NbMg$_{6}$Sb$_{2}$N$_{9}$ in C2/m; derived from HSE06, and from the study of doping limits (r2SCAN+rVV10, against HSE06's band edges); span between the two doping limits: 0.43 eV
AgRbTe in P-1; derived from HSE06, and from the study of doping limits (r2SCAN+rVV10, against HSE06's band edges); span between the two doping limits: 0.95 eV